{"formula": "monoclinic HfO2", "sg": "P21/c", "case": "interstitial H next to interstitial O, charge -1, atom: O with 3 Hf at 2.08 to 2.11 Å and 3 O at 2.29 to 2.61 Å, 2.3 Å from the defect", "xc": "r2SCAN meta-GGA", "Bader charge of O (ground state) [e]": -1.27, "change in the Bader charge of O (from the perfect crystal) [e]": 0.02}
{"formula": "alpha-OSn", "case": "V_O-V_O, charge +2", "xc": "r2SCAN meta-GGA", "remark": "the vacancy's electrons may be shared out unevenly", "Bader charge of O (mean over 2 atoms 4.9 Å from the defect's centre) [e]": -1.31, "Bader charge of O (mean over 2 atoms 5.0 Å from the defect's centre) [e]": -1.31}
{"formula": "quartz (O2Si)", "sg": "P3_221", "case": "Al_Si-V_O, charge -1, atom: O with 1 Si at 1.58 Å and 1 Al at 1.74 Å, 1.7 Å from the defect", "xc": "r2SCAN meta-GGA", "Bader charge of O (ground state) [e]": -1.61, "change in the Bader charge of O (from the perfect crystal) [e]": 0.01}
{"formula": "H/Ru(0001) (1 ML, fcc hollow)", "case": "O atom (in H2O2; bonded to H and O; donating an H bond to O) of reacted O3 (split into H2O2 (with H2 from the slab, on Ru) and O (on Ru)), coverage 0.99 per nm²", "xc": "r2SCAN on r2SCAN+rVV10 geometries", "remark": "other products may be lower", "Bader charge of O (ground state) [e]": -0.61, "Bader charge of O (with the core hole, counting its charge) [e]": -0.49, "adsorbate's gain of Bader electrons with the core hole (which overstates the charge transfer)": 0.80}
{"formula": "bare a-InGaZnO4", "case": "surface O atom (bonded to 2 Zn, and to Al of the adsorbate; 1.5 Å below the adsorbate-free surface's top heavy atom) beside the adsorbed product of the step AlMe2* → AlMe* + Me* (earlier: AlMe3 monomer dissociates at its bond to Me), coverage 0.86 per nm²", "xc": "r2SCAN on r2SCAN+rVV10 geometries", "remark": "one small patch, and a learned potential made the glass; the product may have lower forms", "Bader charge of O (ground state) [e]": -1.44, "Bader charge of O (with the core hole, counting its charge) [e]": -0.86}
{"formula": "amorphous Al2O3 surface at a coverage of 7.2 OH per nm²", "case": "surface O atom (bonded to 2 H; accepting 2 H bonds from O, donating an H bond to O; 0.5 Å above the adsorbate-free surface's top heavy atom) beside reacted MeCHO (bonded to the surface, from which H2O came loose), coverage 0.90 per nm²", "xc": "r2SCAN on r2SCAN+rVV10 geometries", "remark": "one small patch, and a learned potential made the glass; the surface is metastable, as it has a lower form; other products may be lower", "Bader charge of O (ground state) [e]": -1.33, "Bader charge of O (with the core hole, counting its charge) [e]": -0.80}
{"formula": "β-Ga2O3", "sg": "C2/m", "case": "C_O-V_O, charge 0, on the Ga site with 4 O at 1.84 to 1.87 Å, the O site with 3 Ga at 1.84 to 1.94 Å and the O site with 4 Ga at 1.87 to 2.07 Å", "xc": "r2SCAN meta-GGA", "Bader charge of O (one atom 4.2 Å from the defect's centre) [e]": -1.33, "Bader charge of Ga (one atom 4.2 Å from the defect's centre) [e]": 1.80, "Bader charge of O (mean over 2 atoms 4.4 Å from the defect's centre) [e]": -1.31, "Bader charge of Ga (one atom 4.5 Å from the defect's centre) [e]": 1.68, "Bader charge of Ga (one atom 5.0 Å from the defect's centre) [e]": 1.87}
{"formula": "bixbyite In2O3", "case": "Ge_In-Si_In, charge +2, on the In site with 6 O at 2.13 to 2.23 Å, atom: O with 1 Si at 1.69 Å and 2 In at 2.32 to 2.47 Å, 1.7 Å from the defect", "xc": "r2SCAN meta-GGA", "Bader charge of O (ground state) [e]": -1.50, "change in the Bader charge of O (from the perfect crystal) [e]": -0.21}